DFT results

[HSE06 hybrid DFT] NaCl-type praseodymium monobismuthide, conduction-band electrons: Seebeck coefficient at 900 K (doping 1e+18 per cm³) = -10 μV/K, Seebeck coefficient at 900 K (doping 1e+19 per cm³) = -10 μV/K, Seebeck coefficient at 900 K (doping 1e+20 per cm³) = -12 μV/K, Seebeck coefficient at 900 K (doping 1e+21 per cm³) = -26 μV/K
[r²SCAN + SOC] LaYS2F2 (P4mm), conduction-band electrons: Seebeck coefficient at 900 K (doping 1e+18 per cm³) = -550 μV/K, Seebeck coefficient at 900 K (doping 1e+19 per cm³) = -353 μV/K, Seebeck coefficient at 900 K (doping 1e+20 per cm³) = -168 μV/K
[HSE06 + SOC] silver hexafluorotantalate (AgTaF6) (R-3), conduction-band electrons (remark: The electrons are so heavy that they may hop rather than move in bands, which the calculation assumes): Seebeck coefficient at 900 K (doping 1e+18 per cm³) = -847 μV/K, Seebeck coefficient at 900 K (doping 1e+19 per cm³) = -649 μV/K, Seebeck coefficient at 900 K (doping 1e+20 per cm³) = -450 μV/K, Seebeck coefficient at 900 K (doping 1e+21 per cm³) = -250 μV/K
[r²SCAN + SOC] ytterbium hexaboride (YbB6) (Pm-3m), conduction-band electrons (remark: The undoped crystal's own electrons and holes change the coefficient by 10 μV/K or more up to 10²¹ per cm³ at 300 K, up to 10²¹ at 600 K and up to 10²¹ at 900 K, and the second set's often at heavier doping and lower temperature too. Those values hang on the gap, and on giving electrons and holes the same relaxation time. r2SCAN usually makes a gap too narrow): Seebeck coefficient at 900 K (doping 1e+18 per cm³) = -91 μV/K, Seebeck coefficient at 900 K (doping 1e+19 per cm³) = -91 μV/K, Seebeck coefficient at 900 K (doping 1e+20 per cm³) = -90 μV/K, Seebeck coefficient at 900 K (doping 1e+21 per cm³) = -82 μV/K
[HSE06 + SOC] strontium tellurate (SrTeO4) (Pbcn), conduction-band electrons: Seebeck coefficient at 900 K (doping 1e+18 per cm³) = -561 μV/K, Seebeck coefficient at 900 K (doping 1e+19 per cm³) = -364 μV/K, Seebeck coefficient at 900 K (doping 1e+20 per cm³) = -178 μV/K, Seebeck coefficient at 900 K (doping 1e+21 per cm³) = -51 μV/K
[HSE06 + SOC] high-temperature clinoenstatite (magnesium metasilicate) (C2/c), conduction-band electrons: Seebeck coefficient at 900 K (doping 1e+18 per cm³) = -531 μV/K, Seebeck coefficient at 900 K (doping 1e+19 per cm³) = -334 μV/K, Seebeck coefficient at 900 K (doping 1e+20 per cm³) = -153 μV/K
[HSE06 + SOC] Ba3CaPdO6 (R-3c), hole-type charge carriers: Seebeck coefficient at 900 K (doping 1e+18 per cm³) = 788 μV/K, Seebeck coefficient at 900 K (doping 1e+19 per cm³) = 589 μV/K, Seebeck coefficient at 900 K (doping 1e+20 per cm³) = 392 μV/K, Seebeck coefficient at 900 K (doping 1e+21 per cm³) = 204 μV/K
[HSE06 + SOC] YBi3V4O16 (C222), hole-type charge carriers: Seebeck coefficient at 900 K (doping 1e+18 per cm³) = 736 μV/K, Seebeck coefficient at 900 K (doping 1e+19 per cm³) = 538 μV/K, Seebeck coefficient at 900 K (doping 1e+20 per cm³) = 339 μV/K, Seebeck coefficient at 900 K (doping 1e+21 per cm³) = 141 μV/K
[r²SCAN + SOC] 2H-molybdenum sulfoselenide, conduction-band electrons (remark: The undoped crystal's own electrons and holes change the coefficient by 10 μV/K or more up to 10¹⁸ per cm³ at 900 K, and the second set's often at heavier doping and lower temperature too. Those values hang on the gap, and on giving electrons and holes the same relaxation time. r2SCAN usually makes a gap too narrow. HSE06 gives these bands a gap of 1.35 eV): Seebeck coefficient at 900 K (doping 1e+18 per cm³) = -492 μV/K, Seebeck coefficient at 900 K (doping 1e+19 per cm³) = -562 μV/K, Seebeck coefficient at 900 K (doping 1e+20 per cm³) = -370 μV/K, Seebeck coefficient at 900 K (doping 1e+21 per cm³) = -183 μV/K
[HSE06 + SOC] cuprous phosphate (Cu3PO4) (P-43m), conduction-band electrons: Seebeck coefficient at 900 K (doping 1e+18 per cm³) = -529 μV/K, Seebeck coefficient at 900 K (doping 1e+19 per cm³) = -340 μV/K, Seebeck coefficient at 900 K (doping 1e+20 per cm³) = -157 μV/K
[HSE06 + SOC] KPd2O3 (R-3m), conduction-band electrons: Seebeck coefficient at 900 K (doping 1e+18 per cm³) = -812 μV/K, Seebeck coefficient at 900 K (doping 1e+19 per cm³) = -616 μV/K, Seebeck coefficient at 900 K (doping 1e+20 per cm³) = -417 μV/K, Seebeck coefficient at 900 K (doping 1e+21 per cm³) = -217 μV/K
[r²SCAN + SOC] AgZnGaS3 (Cm), electrons: Seebeck coefficient at 900 K (doping 1e+18 per cm³) = -434 μV/K, Seebeck coefficient at 900 K (doping 1e+19 per cm³) = -243 μV/K, Seebeck coefficient at 900 K (doping 1e+20 per cm³) = -97 μV/K
[r²SCAN + SOC] ordered In0.125Ga0.875Sb (F-43m), hole-type charge carriers (remark: The undoped crystal's own electrons and holes change the coefficient by 10 μV/K or more up to 10¹⁸ per cm³ at 300 K, up to 10¹⁹ at 600 K and up to 10¹⁹ at 900 K, and the second set's often at heavier doping and lower temperature too. Those values, of which some even have their sign reversed, hang on the gap, and on giving electrons and holes the same relaxation time. r2SCAN usually makes a gap too narrow. HSE06 gives these bands a gap of 0.42 eV): Seebeck coefficient at 900 K (doping 1e+18 per cm³) = -88 μV/K, Seebeck coefficient at 900 K (doping 1e+19 per cm³) = 99 μV/K, Seebeck coefficient at 900 K (doping 1e+20 per cm³) = 174 μV/K
[r²SCAN + SOC] LuBi2O4I (P4/mmm), holes: Seebeck coefficient at 900 K (doping 1e+18 per cm³) = 724 μV/K, Seebeck coefficient at 900 K (doping 1e+19 per cm³) = 527 μV/K, Seebeck coefficient at 900 K (doping 1e+20 per cm³) = 330 μV/K, Seebeck coefficient at 900 K (doping 1e+21 per cm³) = 144 μV/K
[r²SCAN + SOC] Au3P11 (Cm), conduction-band electrons (remark: The undoped crystal's own electrons and holes change the coefficient by 10 μV/K or more up to 10¹⁸ per cm³ at 600 K and up to 10¹⁹ at 900 K, and the second set's often at heavier doping and lower temperature too. Those values hang on the gap, and on giving electrons and holes the same relaxation time. r2SCAN usually makes a gap too narrow. HSE06 gives these bands a gap of 1.06 eV): Seebeck coefficient at 900 K (doping 1e+18 per cm³) = -45 μV/K, Seebeck coefficient at 900 K (doping 1e+19 per cm³) = -449 μV/K, Seebeck coefficient at 900 K (doping 1e+20 per cm³) = -296 μV/K, Seebeck coefficient at 900 K (doping 1e+21 per cm³) = -114 μV/K
[r²SCAN + SOC] rhombohedral YOF (R-3m), holes: Seebeck coefficient at 900 K (doping 1e+18 per cm³) = 826 μV/K, Seebeck coefficient at 900 K (doping 1e+19 per cm³) = 627 μV/K, Seebeck coefficient at 900 K (doping 1e+20 per cm³) = 429 μV/K, Seebeck coefficient at 900 K (doping 1e+21 per cm³) = 232 μV/K
[r²SCAN + SOC] antiperovskite Sm3TlC, conduction-band electrons (remark: The undoped crystal's own electrons and holes change the coefficient by 10 μV/K or more up to 10²⁰ per cm³ at 300 K, up to 10²¹ at 600 K and up to 10²¹ at 900 K, and the second set's often at heavier doping and lower temperature too. Those values, of which some even have their sign reversed, hang on the overlap, and on giving electrons and holes the same relaxation time. r2SCAN can close a real gap. In the DFT code and without spin-orbit coupling, HSE06 gives these bands no gap): Seebeck coefficient at 900 K (doping 1e+18 per cm³) = 9 μV/K, Seebeck coefficient at 900 K (doping 1e+19 per cm³) = 9 μV/K, Seebeck coefficient at 900 K (doping 1e+20 per cm³) = 1 μV/K, Seebeck coefficient at 900 K (doping 1e+21 per cm³) = -60 μV/K
[r²SCAN + SOC] InGaAs2 (I-42d), electrons (remark: The undoped crystal's own electrons and holes change the coefficient by 10 μV/K or more up to 10¹⁸ per cm³ at 900 K, and the second set's often at heavier doping and lower temperature too. Those values hang on the gap, and on giving electrons and holes the same relaxation time. r2SCAN usually makes a gap too narrow. HSE06 gives these bands a gap of 0.80 eV): Seebeck coefficient at 900 K (doping 1e+18 per cm³) = -205 μV/K, Seebeck coefficient at 900 K (doping 1e+19 per cm³) = -110 μV/K
[HSE06 + SOC] Sn3(PO4)F3 (R3), holes: Seebeck coefficient at 900 K (doping 1e+18 per cm³) = 832 μV/K, Seebeck coefficient at 900 K (doping 1e+19 per cm³) = 634 μV/K, Seebeck coefficient at 900 K (doping 1e+20 per cm³) = 435 μV/K, Seebeck coefficient at 900 K (doping 1e+21 per cm³) = 235 μV/K
[r²SCAN + SOC] Ba2Nb6O15(TeO3)2 (C2/m), conduction-band electrons: Seebeck coefficient at 900 K (doping 1e+18 per cm³) = -771 μV/K, Seebeck coefficient at 900 K (doping 1e+19 per cm³) = -573 μV/K, Seebeck coefficient at 900 K (doping 1e+20 per cm³) = -375 μV/K, Seebeck coefficient at 900 K (doping 1e+21 per cm³) = -177 μV/K
[HSE06 + SOC] rubidium hydrogen sulfide (RbSH) (P2_1/m), hole-type charge carriers: Seebeck coefficient at 900 K (doping 1e+18 per cm³) = 787 μV/K, Seebeck coefficient at 900 K (doping 1e+19 per cm³) = 588 μV/K, Seebeck coefficient at 900 K (doping 1e+20 per cm³) = 392 μV/K, Seebeck coefficient at 900 K (doping 1e+21 per cm³) = 210 μV/K
[r²SCAN + SOC] Ba3Se2S (P-3m1), hole-type charge carriers: Seebeck coefficient at 900 K (doping 1e+18 per cm³) = 746 μV/K, Seebeck coefficient at 900 K (doping 1e+19 per cm³) = 548 μV/K, Seebeck coefficient at 900 K (doping 1e+20 per cm³) = 352 μV/K, Seebeck coefficient at 900 K (doping 1e+21 per cm³) = 173 μV/K
[HSE06 hybrid DFT] Li3DySb2 (P-3m1), conduction-band electrons: Seebeck coefficient at 900 K (doping 1e+18 per cm³) = -16 μV/K, Seebeck coefficient at 900 K (doping 1e+19 per cm³) = -56 μV/K, Seebeck coefficient at 900 K (doping 1e+20 per cm³) = -201 μV/K, Seebeck coefficient at 900 K (doping 1e+21 per cm³) = -107 μV/K
[HSE06 + SOC] Ag4CdSi2S7 (Cc), electrons: Seebeck coefficient at 900 K (doping 1e+18 per cm³) = -458 μV/K, Seebeck coefficient at 900 K (doping 1e+19 per cm³) = -264 μV/K, Seebeck coefficient at 900 K (doping 1e+20 per cm³) = -102 μV/K